Relaxed structures from a DFT study of interstitial H at the perfect 60° dislocation in C (Fd-3m)

They can include metastable forms and reference structures, such as a clean host or a free molecule. Learned potentials proposed many of the starting structures, and made any amorphous part.

The defect in the dipole's cell (C576H, net moment 1 μB), relaxed in r2SCAN:
577
Lattice="12.0139 -12.4428 -0.6618 14.2418 12.4428 0.4701 0 0 10.0687" pbc="T T T"
C 15.652 -0.23 -0.071
C 17.01 0.332 -0.084
C 12.987 -10.641 0.025
C 14.511 -10.136 0.043
C 10.172 -2.403 0.029
C 14.469 -2.341 0.014
C 11.546 -1.85 -0.011
C 15.881 -1.789 0.011
C 10.164 -10.091 0.061
C 10.258 -8.556 0.099
C 14.613 -8.586 0.074
C 16.128 -8.091 0.106
C 11.712 -8.048 0.081
C 11.742 -6.506 0.09
C 16.139 -6.512 0.11
C 8.884 -6.012 0.148
C 13.19 -5.986 0.08
C 17.622 -5.982 0.149
C 8.869 -4.511 0.131
C 13.152 -4.433 0.062
C 17.576 -4.39 0.128
C 10.264 -3.951 0.08
C 14.587 -3.902 0.059
C 18.759 -2.235 0.095
C 7.422 -2.124 0.142
H 19.786 -1.755 0.146
C 7.451 -6.496 0.222
C 19.042 -3.796 0.162
C 7.206 -0.684 0.198
C 6.019 -4.049 0.327
C 4.587 -4.478 0.395
C 6.043 -2.592 0.36
C 21.178 -1.569 0.356
C 25.521 -0.258 0.433
C 21.28 -0.083 0.385
C 22.751 0.352 0.442
C 3.338 -1.87 0.523
C 22.958 1.877 0.546
C 3.577 -0.316 0.632
C 0.774 0.255 0.637
C 5.086 0.116 0.695
C 20.221 2.57 0.707
C 20.242 4.028 0.74
C 21.675 4.461 0.672
C 5.443 1.66 0.754
C 18.809 6.478 0.845
C 19.061 0.642 0.859
C 18.841 2.09 0.923
C 7.2 2.151 0.904
C 7.138 3.779 0.882
C 8.64 4.361 0.929
C 17.388 4.49 0.933
C 8.612 5.976 0.91
C 17.376 5.994 0.918
C 10.33 1.783 1.044
C 11.757 2.336 1.045
C 16.077 2.391 1.035
C 11.652 3.895 1.002
C 15.989 3.937 0.984
C 13.094 4.424 1.001
C 13.065 5.977 0.985
C 10.108 6.504 0.953
C 14.518 6.496 0.976
C 14.558 8.04 0.986
C 10.134 8.089 0.962
C 16.017 8.55 0.969
C 11.662 8.58 0.994
C 11.795 10.133 1.029
C 16.123 10.093 1.008
C 13.308 10.636 1.045
C 9.231 -0.34 1.145
C 10.582 0.224 1.131
C 14.697 1.842 1.074
C 13.505 -0.262 1.18
C 17.841 -0.127 1.199
C 14.897 0.283 1.163
C 10.827 -10.623 1.298
C 12.31 -10.115 1.297
C 12.414 -8.568 1.329
C 13.898 -8.058 1.334
C 13.923 -6.503 1.342
C 10.993 -4.454 1.339
C 15.351 -4.414 1.339
C 12.407 -3.919 1.314
C 12.3 -2.362 1.267
C 16.675 -2.287 1.329
C 9.443 -1.921 1.284
C 13.7 -1.824 1.251
C 18.107 -1.688 1.325
C 9.563 -8.035 1.379
C 9.592 -6.517 1.391
C 18.386 -6.5 1.434
C 11.022 -5.994 1.357
C 15.394 -5.986 1.355
C 8.165 -4.053 1.418
C 16.808 -3.865 1.36
C 8.129 -2.586 1.36
C 6.731 -6.008 1.522
C 6.737 -4.532 1.534
C 19.859 -4.294 1.462
C 21.425 -3.802 1.54
C 21.595 -2.226 1.604
C 20.535 0.518 1.592
C 3.895 -3.947 1.692
C 3.965 -2.429 1.74
C 5.367 -2.015 1.703
C 23.155 -1.769 1.655
C 23.368 -0.218 1.692
C 24.869 0.273 1.709
C 22.289 2.414 1.841
C 7.132 -0.625 1.898
C 5.665 -0.499 1.935
C 1.432 -0.275 1.888
C 2.95 0.224 1.912
C 20.86 1.994 1.875
C 22.363 3.931 1.892
C 3.181 1.767 1.962
C 4.773 2.239 2.01
C 4.85 3.814 2.039
C 6.38 4.313 2.107
C 19.526 4.503 2.054
C 19.528 5.983 2.065
C 7.86 6.509 2.139
C 8.035 1.683 2.226
C 18.167 2.477 2.237
C 9.418 3.856 2.218
C 18.113 3.994 2.178
C 10.887 4.406 2.242
C 15.258 4.443 2.243
C 10.854 5.98 2.226
C 15.235 5.982 2.226
C 12.334 6.495 2.242
C 16.666 6.506 2.191
C 16.701 8.023 2.205
C 8.339 0.15 2.302
C 12.533 1.818 2.33
C 16.827 1.891 2.305
C 9.516 2.286 2.259
C 13.939 2.355 2.314
C 13.839 3.91 2.268
C 12.371 8.051 2.252
C 13.86 8.561 2.257
C 13.981 10.11 2.293
C 15.465 10.619 2.292
C 11.342 -0.288 2.424
C 12.73 0.257 2.409
C 17.102 0.348 2.44
C 12.987 -10.64 2.543
C 14.475 -2.338 2.539
C 11.547 -1.851 2.511
C 15.896 -1.788 2.541
C 15.701 -0.23 2.46
C 10.154 -10.099 2.574
C 14.51 -10.134 2.561
C 10.252 -8.559 2.615
C 14.614 -8.583 2.592
C 16.131 -8.087 2.624
C 11.71 -8.05 2.598
C 11.741 -6.507 2.608
C 16.145 -6.504 2.628
C 13.19 -5.986 2.597
C 13.153 -4.432 2.581
C 17.6 -4.362 2.645
C 10.265 -3.953 2.603
C 14.59 -3.9 2.579
C 10.174 -2.405 2.551
C 19.028 -2.161 2.648
C 7.385 -2.045 2.572
C 7.45 -6.502 2.742
C 8.884 -6.017 2.674
C 17.636 -5.971 2.666
C 8.871 -4.519 2.659
C 19.104 -3.773 2.686
C 6.022 -4.029 2.839
C 20.838 -1.654 2.823
C 4.589 -4.469 2.909
C 6.041 -2.554 2.862
C 21.105 -0.122 2.873
C 22.689 0.322 2.943
C 3.346 -1.871 3.047
C 25.524 -0.258 2.953
C 22.933 1.864 3.058
C 3.603 -0.323 3.166
C 5.187 0.117 3.233
C 0.771 0.255 3.157
C 20.223 2.538 3.24
C 21.674 4.453 3.192
C 5.476 1.661 3.277
C 20.24 4.013 3.262
C 7.196 2.145 3.422
C 7.14 3.778 3.402
C 8.64 4.36 3.446
C 17.387 4.5 3.44
C 8.612 5.976 3.427
C 17.376 6 3.426
C 18.811 6.485 3.359
C 18.877 2.025 3.527
C 16.076 2.392 3.548
C 11.65 3.893 3.52
C 15.989 3.939 3.496
C 13.094 4.423 3.519
C 13.064 5.977 3.503
C 10.108 6.504 3.47
C 14.518 6.496 3.494
C 14.558 8.04 3.505
C 10.131 8.087 3.476
C 16.018 8.549 3.488
C 11.661 8.579 3.513
C 16.126 10.092 3.531
C 10.536 0.223 3.636
C 10.32 1.78 3.559
C 14.697 1.843 3.587
C 11.753 2.332 3.562
C 11.799 10.132 3.557
C 13.31 10.635 3.569
C 9.142 -0.36 3.654
C 13.51 -0.261 3.689
C 14.9 0.282 3.673
C 10.818 -10.626 3.813
C 12.307 -10.116 3.813
C 12.412 -8.569 3.846
C 12.409 -3.919 3.831
C 12.302 -2.363 3.785
C 16.72 -2.292 3.832
C 9.424 -1.906 3.793
C 13.703 -1.825 3.768
C 17.913 -0.162 3.79
C 13.898 -8.058 3.851
C 9.565 -8.036 3.897
C 9.594 -6.521 3.909
C 13.925 -6.502 3.859
C 11.023 -5.995 3.874
C 15.399 -5.983 3.872
C 10.995 -4.455 3.857
C 15.359 -4.411 3.855
C 8.146 -4.016 3.92
C 16.825 -3.859 3.875
C 8.092 -2.501 3.861
C 18.208 -1.691 3.856
C 18.39 -6.499 3.951
C 6.732 -6.002 4.036
C 6.734 -4.523 4.046
C 19.872 -4.308 3.985
C 21.412 -3.813 4.06
C 21.505 -2.24 4.096
C 23.11 -1.769 4.147
C 3.904 -3.944 4.21
C 5.411 -2.008 4.228
C 23.336 -0.228 4.196
C 24.857 0.271 4.219
C 20.607 0.487 4.167
C 19.132 0.604 4.197
C 3.987 -2.423 4.262
C 1.429 -0.274 4.4
C 2.941 0.224 4.421
C 20.9 2.001 4.399
C 22.305 2.417 4.363
C 22.37 3.933 4.41
C 5.762 -0.533 4.514
C 3.18 1.768 4.473
C 4.775 2.242 4.523
C 4.851 3.817 4.555
C 6.38 4.316 4.624
C 19.523 4.515 4.567
C 19.528 5.99 4.578
C 18.13 2.567 4.739
C 9.416 3.853 4.736
C 18.093 4.035 4.682
C 10.852 5.979 4.743
C 15.236 5.981 4.744
C 7.862 6.505 4.659
C 16.669 6.502 4.709
C 16.705 8.023 4.723
C 8.035 1.66 4.755
C 12.534 1.818 4.846
C 16.81 1.907 4.814
C 9.514 2.278 4.777
C 13.941 2.355 4.83
C 13.841 3.91 4.785
C 10.885 4.404 4.759
C 15.26 4.442 4.76
C 12.332 6.494 4.759
C 12.368 8.05 4.77
C 13.858 8.56 4.775
C 13.979 10.109 4.811
C 15.462 10.619 4.81
C 11.341 -0.288 4.933
C 8.392 0.107 4.891
C 12.732 0.258 4.916
C 14.482 -2.341 5.049
C 11.545 -1.85 5.023
C 15.909 -1.789 5.049
C 15.663 -0.231 4.964
C 17.02 0.329 4.95
C 12.986 -10.641 5.06
C 10.154 -10.101 5.095
C 14.512 -10.135 5.077
C 10.252 -8.561 5.133
C 14.615 -8.583 5.109
C 11.71 -8.05 5.116
C 16.132 -8.087 5.14
C 11.741 -6.507 5.125
C 16.147 -6.503 5.145
C 13.191 -5.986 5.114
C 13.155 -4.432 5.096
C 10.263 -3.951 5.114
C 14.593 -3.9 5.094
C 10.172 -2.403 5.063
C 8.883 -6.012 5.182
C 17.638 -5.97 5.184
C 8.869 -4.51 5.166
C 17.606 -4.36 5.163
C 19.112 -3.776 5.21
C 19.043 -2.159 5.186
C 7.422 -2.123 5.176
C 7.206 -0.684 5.232
C 7.451 -6.496 5.256
C 4.587 -4.478 5.43
C 6.019 -4.049 5.361
C 6.043 -2.592 5.394
C 20.836 -1.66 5.353
C 21.188 -0.124 5.41
C 25.515 -0.26 5.467
C 22.702 0.31 5.473
C 3.339 -1.87 5.557
C 22.936 1.86 5.58
C 3.579 -0.316 5.666
C 5.087 0.116 5.729
C 0.773 0.255 5.672
C 20.22 2.574 5.742
C 21.675 4.461 5.706
C 5.444 1.66 5.789
C 20.242 4.031 5.774
C 19.054 0.663 5.902
C 7.2 2.151 5.938
C 7.138 3.778 5.916
C 8.612 5.973 5.945
C 18.809 6.478 5.879
C 18.838 2.103 5.958
C 11.652 3.895 6.037
C 15.99 3.937 6.019
C 8.64 4.359 5.964
C 13.094 4.424 6.036
C 17.388 4.492 5.969
C 13.064 5.977 6.02
C 17.376 5.995 5.953
C 10.107 6.502 5.988
C 14.518 6.496 6.01
C 14.558 8.039 6.021
C 10.127 8.087 5.996
C 16.017 8.549 6.003
C 11.652 8.579 6.028
C 16.125 10.092 6.043
C 10.33 1.783 6.078
C 14.698 1.841 6.108
C 11.757 2.336 6.079
C 16.078 2.391 6.069
C 11.769 10.131 6.063
C 13.299 10.636 6.079
C 9.231 -0.34 6.179
C 13.507 -0.263 6.212
C 17.858 -0.12 6.24
C 10.582 0.224 6.165
C 14.901 0.282 6.196
C 10.821 -10.627 6.33
C 12.308 -10.116 6.33
C 12.407 -3.919 6.346
C 12.3 -2.363 6.298
C 16.717 -2.284 6.345
C 9.443 -1.921 6.318
C 13.702 -1.825 6.281
C 12.413 -8.569 6.362
C 13.899 -8.058 6.367
C 9.561 -8.037 6.413
C 9.591 -6.518 6.425
C 13.925 -6.502 6.375
C 11.021 -5.994 6.39
C 15.399 -5.982 6.388
C 10.993 -4.455 6.373
C 15.359 -4.41 6.369
C 16.826 -3.856 6.389
C 8.128 -2.586 6.394
C 18.203 -1.67 6.37
C 18.389 -6.501 6.469
C 19.87 -4.312 6.506
C 8.165 -4.054 6.452
C 6.731 -6.008 6.557
C 6.737 -4.532 6.569
C 21.409 -3.815 6.585
C 21.497 -2.244 6.624
C 20.511 0.519 6.626
C 3.896 -3.947 6.726
C 5.367 -2.016 6.737
C 23.108 -1.77 6.667
C 23.344 -0.228 6.718
C 24.86 0.269 6.738
C 3.966 -2.429 6.775
C 7.132 -0.625 6.932
C 1.432 -0.275 6.921
C 2.951 0.224 6.946
C 20.855 1.992 6.908
C 22.283 2.41 6.874
C 22.361 3.929 6.925
C 5.665 -0.499 6.97
C 3.181 1.767 6.996
C 4.774 2.239 7.043
C 4.851 3.815 7.073
C 6.38 4.313 7.141
C 19.526 4.503 7.09
C 19.528 5.983 7.1
C 18.112 3.995 7.215
C 7.861 6.503 7.178
C 16.666 6.506 7.226
C 16.701 8.023 7.239
C 8.339 0.15 7.337
C 8.035 1.683 7.261
C 16.827 1.892 7.34
C 9.516 2.286 7.294
C 13.939 2.355 7.348
C 18.166 2.479 7.274
C 9.418 3.856 7.253
C 13.839 3.91 7.302
C 10.886 4.406 7.277
C 15.258 4.443 7.277
C 10.853 5.98 7.261
C 15.235 5.982 7.261
C 12.332 6.495 7.276
C 12.368 8.051 7.285
C 13.859 8.561 7.29
C 13.979 10.109 7.323
C 15.466 10.619 7.324
C 12.73 0.256 7.442
C 12.533 1.818 7.364
C 11.547 -1.851 7.544
C 11.341 -0.288 7.457
C 15.7 -0.23 7.491
C 17.102 0.348 7.477
C 12.986 -10.641 7.575
C 10.153 -10.1 7.607
C 14.51 -10.134 7.593
C 10.252 -8.56 7.648
C 14.614 -8.583 7.625
C 11.71 -8.05 7.631
C 11.741 -6.507 7.641
C 13.19 -5.986 7.63
C 13.152 -4.432 7.611
C 10.264 -3.953 7.637
C 14.588 -3.901 7.607
C 10.174 -2.405 7.584
C 14.473 -2.338 7.558
C 7.385 -2.045 7.606
C 15.894 -1.789 7.559
C 16.131 -8.087 7.657
C 16.144 -6.505 7.661
C 8.884 -6.018 7.708
C 17.634 -5.973 7.7
C 8.871 -4.519 7.693
C 17.596 -4.365 7.678
C 19.099 -3.776 7.724
C 19.006 -2.163 7.708
C 7.449 -6.503 7.776
C 4.589 -4.469 7.944
C 6.022 -4.03 7.873
C 6.042 -2.554 7.896
C 20.825 -1.652 7.885
C 21.1 -0.122 7.91
C 25.523 -0.259 7.981
C 22.687 0.321 7.974
C 3.346 -1.871 8.08
C 22.932 1.863 8.09
C 3.603 -0.323 8.199
C 0.771 0.255 8.187
C 21.673 4.451 8.226
C 5.187 0.117 8.267
C 5.476 1.661 8.311
C 20.222 2.532 8.275
C 20.239 4.009 8.297
C 7.14 3.777 8.437
C 18.811 6.484 8.394
C 7.196 2.144 8.456
C 15.989 3.939 8.531
C 8.64 4.359 8.482
C 17.387 4.499 8.476
C 8.611 5.974 8.464
C 13.064 5.977 8.537
C 17.376 6 8.461
C 10.107 6.504 8.507
C 14.518 6.496 8.528
C 14.558 8.04 8.538
C 10.128 8.089 8.516
C 16.018 8.549 8.521
C 11.658 8.579 8.545
C 10.32 1.779 8.593
C 14.696 1.843 8.62
C 18.877 2.014 8.564
C 11.753 2.332 8.597
C 16.075 2.393 8.582
C 11.65 3.893 8.554
C 13.093 4.423 8.553
C 11.793 10.131 8.571
C 16.126 10.092 8.563
C 13.308 10.635 8.59
C 9.142 -0.361 8.688
C 13.507 -0.261 8.721
C 10.536 0.223 8.67
C 14.896 0.282 8.705
C 10.823 -10.623 8.845
C 12.308 -10.115 8.846
C 12.301 -2.363 8.816
C 16.664 -2.296 8.84
C 9.424 -1.906 8.827
C 13.7 -1.824 8.797
C 17.892 -0.172 8.828
C 12.413 -8.569 8.879
C 13.897 -8.059 8.885
C 9.566 -8.035 8.931
C 9.595 -6.521 8.943
C 13.922 -6.504 8.892
C 11.024 -5.995 8.908
C 15.392 -5.988 8.905
C 10.995 -4.456 8.89
C 15.348 -4.418 8.885
C 12.408 -3.919 8.864
C 16.801 -3.87 8.901
C 8.093 -2.502 8.895
C 18.098 -1.72 8.876
C 18.385 -6.501 8.986
C 19.856 -4.299 9.023
C 8.146 -4.016 8.955
C 6.732 -6.003 9.07
C 6.734 -4.523 9.08
C 21.419 -3.801 9.108
C 21.576 -2.223 9.136
C 3.903 -3.944 9.244
C 23.148 -1.767 9.165
C 23.358 -0.218 9.224
C 24.866 0.273 9.248
C 20.624 0.482 9.208
C 19.139 0.574 9.25
C 3.986 -2.423 9.296
C 5.411 -2.008 9.262
C 1.428 -0.274 9.432
C 20.903 2 9.435
C 22.309 2.419 9.397
C 22.37 3.933 9.444
C 5.762 -0.533 9.548
C 2.941 0.224 9.454
C 3.179 1.768 9.507
C 4.774 2.242 9.557
C 4.849 3.816 9.589
C 19.523 4.512 9.601
C 19.528 5.989 9.613
C 18.095 4.029 9.716
C 6.379 4.315 9.658
C 7.859 6.507 9.695
C 16.669 6.502 9.744
C 8.035 1.66 9.789
C 16.807 1.906 9.848
C 9.514 2.277 9.812
C 18.131 2.558 9.774
C 9.416 3.853 9.771
C 13.841 3.91 9.819
C 10.886 4.404 9.794
C 15.26 4.442 9.794
C 10.853 5.979 9.778
C 15.236 5.982 9.778
C 12.333 6.495 9.793
C 16.705 8.023 9.757
C 12.37 8.051 9.802
C 13.859 8.561 9.807
C 13.979 10.109 9.84
C 15.462 10.619 9.841
C 8.392 0.107 9.925
C 12.534 1.818 9.88
C 13.941 2.355 9.865
C 11.341 -0.289 9.967
C 12.731 0.258 9.95
